DD-PBE0 on HSE06 geometries predicts that a Va(O) center in rutile titania (P4_2/mnm) (charge +1, spin 1/2, about Cs symmetry, nucleus: Ti with 6 O at 1.87 to 2.02 Å, 2.82 Å from the atom with the most spin) (remark: hardly checked against measurements for such a metal; the defect's images may have set the spin's place; much of the isotropic part may be the PAW potential's error; its structure isn't quite that of the measured centre; the orbital term is left out, and may be large) has an isotropic ⁴⁷Ti hyperfine coupling a of 4.52 MHz.